Computed values

| compound | symmetry | functional | remark | result |
|---|---|---|---|---|
| orthorhombic AgCu₂PS₄(110)/rhombohedral Sr₂NBr(10-11) heterojunction | - | r2SCAN+rVV10 with HSE06 band edges | - | Ev(AgCu₂PS₄) - Ev(Sr₂NBr) -0.422 eV; Ec(AgCu₂PS₄) - Ec(Sr₂NBr) -0.807 eV |
| MgBr2 on WS2 | - | HSE06 with r2SCAN's spin-orbit shift | - | calculated Eg(WS₂) 2.04 eV; calculated Eg(MgBr₂) 5.90 eV |
| rhombohedral SrZrN₂(10-14)/TiO₂(100) [P4₂/mnm] heterojunction | - | r2SCAN+rVV10 with HSE06 band edges | - | Ev(SrZrN₂) - Ev(TiO₂) 2.83 eV; Ec(SrZrN₂) - Ec(TiO₂) 0.602 eV |
| InAs–In₀.₂₅Al₀.₇₅As₀.₂₅Sb₀.₇₅ heterointerface (substrate: InAs(001)) | - | HSE06+SOC | - | Ec(In₀.₂₅Al₀.₇₅As₀.₂₅Sb₀.₇₅) - Ec(InAs) 1.39 eV; Ev(InAs) - Ev(In₀.₂₅Al₀.₇₅As₀.₂₅Sb₀.₇₅) -0.234 eV; calculated Eg(InAs) 0.300 eV; calculated Eg(In₀.₂₅Al₀.₇₅As₀.₂₅Sb₀.₇₅) 1.46 eV |
| orthorhombic Ca₃AlAs₃ | Pnma, orthorhombic | DFT-r2SCAN | - | enthalpy of formation -1.3 eV per atom |
| orthorhombic ScGe(010)/cubic ScPtSb(110), fit 2 | - | r2SCAN+rVV10 | - | shortest film–substrate distance 2.74 Å; dipole-induced potential shift at the interface -1.35 eV |
| AlOCl/Bi₂Se₃ van der Waals heterostructure | - | r2SCAN+rVV10 | - | binding energy between the layers 10.9 meV/Å^2; vertical distance between the layers 3.38 Å; interface dipole (ID) -0.0952 eV |
| N solute in Cu at 650 K | - | DFT-r2SCAN | - | intergranular segregation free energy -0.598 eV; solute segregation energy at the strongest trapping site -0.872 eV; solute relaxation volume 9.88 Å³ |
| monoclinic TlIn₅S₆ | P2₁/m, monoclinic | DFT-r2SCAN | - | magnetization M 0.0 Bohr magnetons per atom |
| AlTc on amorphous Al2O3 | - | r2SCAN with HSE06 band edges | a learned potential made the glass; doubtful | φBp 4.41 eV |
| cubic C(100)/cubic ZnAl₂S₄(100) | - | r2SCAN+rVV10 | - | work of separation 1.88 J/m^2; shortest film–substrate distance 1.90 Å; dipole-induced potential shift at the interface -0.307 eV |
| cubic ZnSe(110)/cubic ZrOS(110) heterojunction | - | r2SCAN+rVV10 with HSE06 band edges | - | Ev(ZnSe) - Ev(ZrOS) 1.27 eV; Ec(ZnSe) - Ec(ZrOS) 0.130 eV |
| orthorhombic NiGe(001) on top of tetragonal CuInTe₂(110) | - | r2SCAN+rVV10 with HSE06 band edges | this method failed a lab check: a barrier's change between two metals on one substrate | φBn 0.351 eV; φBp 0.480 eV |
| Al₂O₃ covered by Ru₃Ca | - | r2SCAN with HSE06 band edges | a learned potential made the glass; doubtful | φBp 4.97 eV |
| cubic CaS(100)/cubic Ba₂MgWO₆(100) | - | r2SCAN+rVV10 | - | work of separation 1.56 J/m^2; shortest film–substrate distance 2.45 Å; dipole-induced potential shift at the interface 0.0261 eV |
| orthorhombic Ba₄Cu₂Sc₂O₉ | Fmmm, orthorhombic | DFT-r2SCAN | - | bulk modulus B0 103 GPa |
| hexagonal Hf(0001)/tetragonal NdSF(001) | - | r2SCAN+rVV10 | this method failed a lab check: work of separation | work of separation 2.29 J/m^2 |
| In₀.₁₈₇₅Ga₀.₈₁₂₅Sb–Al₀.₆₈₇₅Ga₀.₃₁₂₅As₀.₄₃₇₅Sb₀.₅₆₂₅ heterointerface (substrate: InP₀.₇₅Sb₀.₂₅(001)) | - | HSE06+SOC | - | Ec(Al₀.₆₈₇₅Ga₀.₃₁₂₅As₀.₄₃₇₅Sb₀.₅₆₂₅) - Ec(In₀.₁₈₇₅Ga₀.₈₁₂₅Sb) 0.246 eV; Ev(In₀.₁₈₇₅Ga₀.₈₁₂₅Sb) - Ev(Al₀.₆₈₇₅Ga₀.₃₁₂₅As₀.₄₃₇₅Sb₀.₅₆₂₅) 0.611 eV; calculated Eg(In₀.₁₈₇₅Ga₀.₈₁₂₅Sb) 0.464 eV; calculated Eg(Al₀.₆₈₇₅Ga₀.₃₁₂₅As₀.₄₃₇₅Sb₀.₅₆₂₅) 1.32 eV |
| cubic V₃Sb(100)/orthorhombic BeSiN₂(010) | - | r2SCAN+rVV10 | this method failed a lab check: work of separation | work of separation 3.06 J/m^2 |
| cubic CdS(110)/orthorhombic Rh₂S₃(100) heterojunction | - | r2SCAN+rVV10 with HSE06 band edges | - | Ev(CdS) - Ev(Rh₂S₃) -0.804 eV; Ec(CdS) - Ec(Rh₂S₃) 0.161 eV |
| orthorhombic BaCdS₂ | Pnma, orthorhombic | r2SCAN+rVV10 | - | enthalpy of formation -1.6 eV per atom |
| cubic NaCl(100)/tetragonal BaSrTi₂O₆(110) [perovskite (100)] | - | r2SCAN+rVV10 | - | work of separation 1.11 J/m^2; shortest film–substrate distance 2.51 Å; dipole-induced potential shift at the interface 0.0572 eV |
| tetragonal ZrGeO₄(112)/cubic InSb(110) heterojunction | - | r2SCAN+rVV10 with HSE06 band edges | - | Ev(ZrGeO₄) - Ev(InSb) -3.62 eV; Ec(ZrGeO₄) - Ec(InSb) 1.99 eV |
| rhombohedral TlBiTe₂(0001)/hexagonal WSe₂(0001) heterojunction | - | r2SCAN+rVV10 with HSE06 band edges | - | Ev(TlBiTe₂) - Ev(WSe₂) 0.862 eV; Ec(TlBiTe₂) - Ec(WSe₂) -0.358 eV |